crystal & space group & system & theory & activation energy for dissociative chemisorption of gaseous NH3 (PBE) [eV] & PBE dissociation barrier of adsorbed NH3 [eV] & E_TS (NH3 dissociation, PBE) [eV] & PBE-calculated adsorption energy E_ad for molecularly adsorbed NH3 [eV] & adsorption energy of dissociated NH3 (neighboring fragments, PBE) [eV] \\
\hline
SrZnSi & P63/mmc & (0001) surface & GGA-PBE & 0.00 & 0.62 & -0.08 & -0.70 & -1.36 \\
LaNiCu & P-6m2 & (10-11) surface & GGA-PBE & 0.18 & 0.80 & 0.18 & -0.62 & -0.94 \\